Formula; Case; Functional; Remark; Result
aqueous conversion of [TaO(C6H4O2)(OH)2(H2O)]⁻ (distorted octahedral, singlet, ligand bound by 2 phenolic O) to [TaO(C6H4O2)(OH)2]⁻ (square pyramidal, singlet, ligand bound by 2 phenolic O); "balanced by liquid water; ligand, in any protonation state: catecholate"; r²SCAN-D4/SMD//B3LYP-D4 with no outer waters; not checked against measurements; standard Gibbs free energy change at 25 °C 8.3 kJ mol⁻¹
SiH₃–SnH₃ in an aqueous environment; before any attack on the bond shown by the dash; B3LYP-D4/C-PCM; -; internuclear distance of the scissile Si–Sn bond to the leaving group 2.578 Å